Crystal & Case & Functional & Remark & log10 of the unblocked reaction probability per gas-surface encounter at 300 °C (no blocking by the layer) \\
\hline
bond-breaking step MoO$_2$F$_2$* → MoOF$_2$* + oxygen adatom on molybdenum (110) with a preadsorbed CO density of 10.7 nm⁻² & surface cell area 1.12 nm² & harmonic transition-state theory on optB88-vdW//rev-vdW-DF2 & the same calculation in rev-vdW-DF2 missed its lab check on clean surfaces' barriers; the layer rearranges into a higher form than its reference, and a lower one may exist; any barrier to entering the layer is left out; may be too fast, as any rise to the separated fragments isn't counted & 0.0 \\
reaction Ru(hfac)2(CO)2* → Ru(hfac)(CO)2* + hfac* on Ru(0001) precovered with 5.0 H per nm² & 1.59 nm² cell, hfac: hexafluoroacetylacetonate & harmonic transition-state theory on r2SCAN+rVV10//rev-vdW-DF2 & the same calculation in rev-vdW-DF2 missed its lab check on clean surfaces' barriers; the search may have missed a lower arrangement of the layer; any barrier to entering the layer is left out; DFT didn't follow the whole path; may be too fast, as any rise to the separated fragments isn't counted & 0.0 \\
the reaction Ir(cod)(Cp)* → Ir(Cp)* + cod* on Ir(111) precovered with 1.2 (Cp) per nm² & 1.61 nm² cell, cod: 1,5-cyclooctadiene & harmonic transition-state theory on RPBE//rev-vdW-DF2 & a stray imaginary mode, so a lower structure may lie near; DFT didn't follow the whole path; may be too fast, as any rise to the separated fragments isn't counted & -32.3 \\